DFT results

rhombohedral Ge3Sc2Se3Te3 in R3m, No. 160 by rev-vdW-DF2 => DOS within ~0.4 eV of EF 0.241 states/eV per atom
trigonal SrMoTeO6 in P312, No. 149 by hybrid DFT (HSE06) => theoretical electronic band gap 1.79 eV